Calculated properties

[GGA-PBEsol] TiWB (space group Cmcm): transverse wave speed cT in a polycrystalline solid = 3.490 km s⁻¹, Debye temperature (elastic) = 504.7 K
[HSE06] Ta2HfC3 (space group Immm), keeping the Ta2TiC3 lattice: theoretical band gap = 0.00 eV
[GGA-PBEsol] PtPdIn (space group C2/m), shear strain of +3.6% between the [010] and [001] directions (remark: without LO-TO splitting): highest optical phonon frequency at Γ = 194 cm⁻¹
[WC] NbCoNiAl (space group F-43m), +1% strain applied along the [111] axis: electronic density of states near the Fermi level (within about 0.2 eV) = 1.027 states/eV per atom, mean carrier speed at the Fermi energy = 2.101 10⁵ m/s, spin polarisation of the electronic states near the Fermi level = -22.24 %, max. atomic spin moment ms = 0.489 Bohr magnetons
[LDA] KNaGe2H6 (space group Pm) (remark: doubtful: the cell and its end members may not have kept one structure): mixing energy relative to KGeH3 and NaGeH3 in the P21/m structure = 8.801 meV atom⁻¹
[PET-MAD-S 1.6 (machine-learned potential)] LiO (space group P4_2/mnm), (001)-plane biaxial strain: -2%: strain energy = 1.433 meV atom⁻¹, half-trace of the in-plane stress tensor (compression negative) = -1.174 GPa
[HSE06+BSE] CaHOF (space group R3m): electron–hole binding energy of the lowest direct excitonic state = 1.360 eV, first bright exciton energy EX = 5.420 eV, refractive index at λ = 589 nm from the Bethe–Salpeter equation = 1.553
[GGA-PBEsol] NbRuRhPt (space group Pmmm): ν (Hill average) = 0.252, longitudinal wave speed cL in a polycrystal = 6.117 km s⁻¹, transverse wave speed cT in a polycrystalline solid = 3.521 km s⁻¹, Debye temperature (elastic) = 477.1 K
[r²SCAN] Hf2In2N (space group R-3m), at 8 GPa: relative volume change = -5.715 %
[rigid-ion Morse (force field)] Mg2SiO4 (space group Fd-3m), (110)-plane biaxial strain: +3%: strain energy = 17.93 meV atom⁻¹, half-trace of the in-plane stress tensor (compression negative) = 9.478 GPa
[GGA-PBEsol] MgLuZn (space group P-62m) (remark: without LO-TO splitting): highest optical phonon frequency at Γ = 271 cm⁻¹
[MACE-MPA-0+D3(BJ) (machine-learned potential)] ThSe2Cl2 (space group C2/m), (001)-plane biaxial strain: +3% (remark: without LO-TO splitting): highest optical phonon frequency at Γ = 241 cm⁻¹